First-principles data

r2SCAN+D3(BJ)-ATM predicts that CuAu-ordered In0.5Ga0.5P (P-4m2, #115) has an energy of mixing from InP and GaP in the F-43m structure of 28.48 meV/atom. hybrid DFT (HSE06) predicts that luzonite-type In0.25Ga0.75P (remark: doubtful: it includes the strain energy of another functional's geometry) has an energy of mixing from InP and GaP in the F-43m structure of 22.07 meV/atom.